DFT results

Compound	Symmetry	Theory	Remark	Result	measured
In4As2NP	Cm	PET-MAD-S 1.6 (machine-learned potential)	-	modulus of rigidity (Hill average) 30.51 GPa; Young's modulus (Voigt–Reuss–Hill average) 79.83 GPa; highest Gamma-point phonon wavenumber of the calculated cell 453.8 cm-1; ΔH_mix relative to In4N3P (Cm) and In4As3P (Cm) 87.29 meV atom⁻¹; ν_VRH 0.308; Vickers hardness predicted by an empirical model 4.608 GPa	-
K2SrOsO6	Fm-3m	GGA-PBEsol	-	modulus of rigidity (Hill average) 32.65 GPa; Young's modulus (Voigt–Reuss–Hill average) 86.31 GPa; C11 184.6 GPa; C12 28.63 GPa; C44 16.56 GPa	-
chalcopyrite-type NaPN2	-	GGA-PBEsol	-	modulus of rigidity (Hill average) 85.76 GPa; Young's modulus (Voigt–Reuss–Hill average) 212.0 GPa; C11 291.8 GPa; C12 40.31 GPa; C13 99.63 GPa	-
CaRhZn2	R3m	PET-MAD-S 1.6 (machine-learned potential)	-	modulus of rigidity (Hill average) 28.44 GPa; Young's modulus (Voigt–Reuss–Hill average) 74.26 GPa; C11 146.2 GPa; C12 72.74 GPa; C13 17.54 GPa; C33 96.60 GPa	-
RbNaCdF6	P312	PET-MAD-S 1.6 (machine-learned potential)	-	modulus of rigidity (Hill average) 8.44 GPa; Young's modulus (Voigt–Reuss–Hill average) 22.39 GPa; C11 33.26 GPa; C12 20.78 GPa; C13 14.67 GPa; C33 29.49 GPa	-
calcium molybdate (CaMoO4)	I41/amd	GGA-PBEsol	-	modulus of rigidity (Hill average) 27.59 GPa; Young's modulus (Voigt–Reuss–Hill average) 74.03 GPa; C11 146.6 GPa; C12 34.41 GPa; C13 46.53 GPa; C33 153.5 GPa	CaMoO4 (I41/a): shear modulus = 40 GPa, Young's modulus = 103 GPa
ScAsS	P4/nmm	PET-OMat-S (machine-learned potential)	-	modulus of rigidity (Hill average) 52.32 GPa; Young's modulus (Voigt–Reuss–Hill average) 131.3 GPa; C11 170.8 GPa; C12 77.13 GPa; C13 37.10 GPa; C33 165.2 GPa	-
Pd3PtAu2In6	Immm	PET-OMat-S (machine-learned potential)	-	modulus of rigidity (Hill average) 20.73 GPa; Young's modulus (Voigt–Reuss–Hill average) 58.12 GPa; highest Gamma-point phonon wavenumber of the calculated cell 148.5 cm-1; ΔH_mix relative to PdPtIn2 (Fm-3m) and PdAuIn2 (Fm-3m) 0.383 meV atom⁻¹; ν_VRH 0.402; longitudinal sound speed in the polycrystalline material 3.289 km s⁻¹	-
NiCo2In3	P4/mmm	HSE12s	doubtful	modulus of rigidity (Hill average) 42.15 GPa; Young's modulus (Voigt–Reuss–Hill average) 109.9 GPa; C11 136.3 GPa; C12 71.06 GPa; C13 73.80 GPa; C33 128.2 GPa	-
Sc2InAl3As6	Pm	PET-OMat-S (machine-learned potential)	-	modulus of rigidity (Hill average) 34.79 GPa; Young's modulus (Voigt–Reuss–Hill average) 90.25 GPa; ν_VRH 0.297; longitudinal sound speed in the polycrystalline material 4.907 km s⁻¹; transverse acoustic velocity v_T in polycrystalline form 2.637 km s⁻¹; Debye temperature derived from elastic moduli 321.1 K	-
Nb3Ru4Cu	I4/mmm	SevenNet-0 (machine-learned potential)	-	modulus of rigidity (Hill average) 29.80 GPa; Young's modulus (Voigt–Reuss–Hill average) 85.32 GPa; C11 263.4 GPa; C12 164.5 GPa; C13 195.0 GPa; C33 236.1 GPa	-
Cd3Hg3S2Se4	P1	Stillinger-Weber (force field)	-	modulus of rigidity (Hill average) 26.87 GPa; Young's modulus (Voigt–Reuss–Hill average) 69.49 GPa; highest Gamma-point phonon wavenumber of the calculated cell 352.2 cm-1; ΔH_mix relative to Cd3SSe2 (Cc) and Hg3SSe2 (Cc) 1.445 meV atom⁻¹; ν_VRH 0.293; longitudinal sound speed in the polycrystalline material 3.679 km s⁻¹	-
FeCoSnSi3	C2	PET-OMat-S (machine-learned potential)	-	modulus of rigidity (Hill average) 77.90 GPa; Young's modulus (Voigt–Reuss–Hill average) 198.8 GPa; highest Gamma-point phonon wavenumber of the calculated cell 347.8 cm-1; ΔH_mix relative to FeCoSn4 (I422) and FeCoSi4 (I422) 126.7 meV atom⁻¹; ν_VRH 0.276; longitudinal sound speed in the polycrystalline material 6.283 km s⁻¹	-
La2AuSi	Amm2	SevenNet-0 (machine-learned potential)	-	modulus of rigidity (Hill average) 15.40 GPa; Young's modulus (Voigt–Reuss–Hill average) 42.82 GPa; ν_VRH 0.390; longitudinal sound speed in the polycrystalline material 3.367 km s⁻¹; transverse acoustic velocity v_T in polycrystalline form 1.429 km s⁻¹; Debye temperature derived from elastic moduli 159.0 K	-
Ca3Ni2O5	Immm	GGA-PBEsol	doubtful	modulus of rigidity (Hill average) 79.16 GPa; Young's modulus (Voigt–Reuss–Hill average) 198.8 GPa; ν_VRH 0.256; longitudinal sound speed in the polycrystalline material 7.275 km s⁻¹; transverse acoustic velocity v_T in polycrystalline form 4.167 km s⁻¹; Debye temperature derived from elastic moduli 609.4 K	-
Hg2GeSiAs4	I-4	SOGGA	-	modulus of rigidity (Hill average) 30.45 GPa; Young's modulus (Voigt–Reuss–Hill average) 79.30 GPa; C11 96.32 GPa; C12 52.66 GPa; C13 54.19 GPa; C33 87.62 GPa	-
PbGe5Si2	Pmm2	PET-OMat-S (machine-learned potential)	-	modulus of rigidity (Hill average) 36.83 GPa; Young's modulus (Voigt–Reuss–Hill average) 90.25 GPa; ν_VRH 0.225; longitudinal sound speed in the polycrystalline material 4.463 km s⁻¹; transverse acoustic velocity v_T in polycrystalline form 2.658 km s⁻¹; Debye temperature derived from elastic moduli 299.8 K	-
ordered Ta1.5Nb1.5Ir	Pmm2	SevenNet-0 (machine-learned potential)	-	modulus of rigidity (Hill average) 48.86 GPa; Young's modulus (Voigt–Reuss–Hill average) 136.5 GPa; ν_VRH 0.397; longitudinal sound speed in the polycrystalline material 4.460 km s⁻¹; transverse acoustic velocity v_T in polycrystalline form 1.843 km s⁻¹; Debye temperature derived from elastic moduli 239.6 K	-
BaCa2P2	P-3m1	GGA-PBEsol	-	modulus of rigidity (Hill average) 23.32 GPa; Young's modulus (Voigt–Reuss–Hill average) 59.18 GPa; C11 74.17 GPa; C12 34.55 GPa; C13 29.48 GPa	-
Ga3B2P5	Imm2	PET-MAD-S 1.6+D3(BJ) (machine-learned potential)	-	modulus of rigidity (Hill average) 79.39 GPa; Young's modulus (Voigt–Reuss–Hill average) 192.0 GPa; ν_VRH 0.209; Vickers hardness predicted by an empirical model 11.99 GPa; longitudinal sound speed in the polycrystalline material 7.378 km s⁻¹; transverse acoustic velocity v_T in polycrystalline form 4.473 km s⁻¹	-
CaSn2Bi	P4/mmm	MACE-MPA-0 (machine-learned potential)	-	modulus of rigidity (Hill average) 13.91 GPa; Young's modulus (Voigt–Reuss–Hill average) 37.35 GPa; C11 53.75 GPa; C12 31.15 GPa; C13 33.77 GPa; C33 50.42 GPa	-
strontium metaphosphate (SrP2O6)	P-31m	PET-MAD-S 1.6 (machine-learned potential)	-	modulus of rigidity (Hill average) 87.70 GPa; Young's modulus (Voigt–Reuss–Hill average) 221.2 GPa; C11 391.1 GPa; C12 111.1 GPa; C13 61.32 GPa; C33 214.1 GPa	-
Nb4InB2P	P-6m2	MACE-MPA-0 (machine-learned potential)	-	modulus of rigidity (Hill average) 99.05 GPa; Young's modulus (Voigt–Reuss–Hill average) 250.2 GPa; C11 287.2 GPa; C12 97.92 GPa; C13 129.0 GPa; C33 303.5 GPa	-
Mn2FeIn	F-43m	MACE-MPA-0 (machine-learned potential)	not the ground state	modulus of rigidity (Hill average) 29.71 GPa; Young's modulus (Voigt–Reuss–Hill average) 81.14 GPa; C11 105.3 GPa; C12 98.36 GPa; C44 83.14 GPa; ν_VRH 0.366	-